Calculated properties

Calculations on a Ga atom (in C2H5Ga; bonded to C, and to 4 O of the surface) of the adsorbed product of the step O-H* + O-GaEt2* → (O)2GaEt* + C2H6 (earlier: GaEt3 binds at O-H and loses Et as C2H6) on hydroxyl-covered β-Ga2O3(010) slab with 5.8 terminal and 5.8 bridging OH per nm² of surface (coverage 0.73 per nm²) with HSE06 ΔSCF on r²SCAN+rVV10 geometries (remark: not checked against measurements; the product may have lower forms) yield a Ga 2p3/2 chemical shift relative to Ga bonded to 3 C in gaseous triethylgallium of -0.58 eV.